First-principles data

Within PBEsol ΔSCF on r2SCAN+rVV10 geometries, a surface Co atom (bonded to 9 Co, and to Cl of the adsorbate; 0.2 Å above the adsorbate-free surface's top heavy atom; one of 3 alike) beside intact adsorbed AlCl3 on clean (0001) surface of cobalt (adsorption density 1.19 nm⁻²) (remark: its lab check passed, but had no case like this; its calibration, in a metal, may not carry over; at best metastable, as a reacted form is lower; about the mean of a spin-split line) is found to have a core-level Co 2p3/2 binding energy (from the Fermi level, calibrated to one measured line) of 778.14 eV.